Simulation summary

Formula	Space group	Case	Theory	Remark	Result
Sc6Co3In2Ga intermetallic	Cmmm, No. 65	-	HSE06 hybrid DFT	-	net magnetization 0.3 μ_B/atom
Ti2PtN	R-3m	on the lattice of Ti2RhN	PET-OMat-S (machine-learned potential)	without LO-TO splitting	maximum zone-center phonon frequency (no LO-TO splitting) 637 1/cm